Simulation summary

CaMo2O4 (Fd-3m) by r²SCAN+U+rVV10 → formation enthalpy -2.4 eV/atom
Zr2AuSb3 (#115) by derived from r²SCAN, and from the RPA on the lowest face (on RPBE's orbitals, with r²SCAN's relaxation) → Gb/γ_s with b the interatomic spacing and γ_s from the RPA 12.7
Rb2CrF8 (#62) by r²SCAN+rVV10 → V/N 14 Å³ per atom
Pt3In2Bi (#63), neutral indium vacancy, In-rich growth conditions by r²SCAN+rVV10 → energy of formation 3.0 eV
Al2SiS (I-42d), (110) surface by the study of adsorption in HSE06 (starting from r²SCAN's structures) → CO adsorption energy (HSE06) -0.48 eV
Fr3Sb2Cl9 (#62) by hybrid DFT (HSE06) → calculated VBM–CBM gap 3.0 eV
CaTi2Rh3 (#123) by DFT (r2SCAN) → rigidity modulus 53 GPa, Young's modulus E 140 GPa
CuTl2As (#63) by DFT (r2SCAN) → rigidity modulus 11 GPa, Young's modulus E 29 GPa
BaZn2V2O8 (P-3) by r²SCAN+U → rigidity modulus 20 GPa, Young's modulus E 55 GPa
Ca8La8CuCo7Nb8O48 (P1) by r²SCAN+U → maximum local moment m_max 2.61 Bohr magnetons, μ_0M 0.02 T, magnetic energy difference ΔE = E_other − E_FM (lowest-energy other order) -7 meV per magnetic atom
In4SeS5 (Pmmn) by DFT (r2SCAN) → formation enthalpy -0.7 eV/atom
Ti4C3N (Pm-3m), interstitial P by DFT (r2SCAN) → relaxation volume of one P interstitial 16.9 Å³, ΔM_tot of the cell on adding one P atom 0.00 Bohr magnetons
L12 ScPt3 (Pm-3m) by DFT (r2SCAN) → density ρ 16.63 g/cm^3, decomposition energy (negative if stable) -134 meV per atom, E_coh per atom 6.37 eV/atom, density of states at the Fermi level 0.74 per eV per atom
Sr3Bi5 (Fdd2), (010) surface by RPBE (remark: on (010), C next to Sr, O to Bi and Sr) → dissociative adsorption barrier of gas-phase CO2 (RPBE) 0.944 eV, RPBE energy barrier for CO2 dissociation from the molecularly adsorbed state 1.29 eV, CO2 dissociation TS energy (RPBE) 0.94 eV, RPBE dissociative adsorption energy of CO2 (adjacent fragments) 0.31 eV
MgGa2Te4 (#82) by r²SCAN+rVV10 → density ρ 5.01 g/cm^3, decomposition energy (negative if stable) -5 meV per atom, E_coh per atom 3.13 eV/atom
Sc2Mg2C (#164) by DFT (r2SCAN) → density ρ 2.48 g/cm^3, decomposition energy (negative if stable) 3 meV per atom, E_coh per atom 4.18 eV/atom, density of states at the Fermi level 0.44 per eV per atom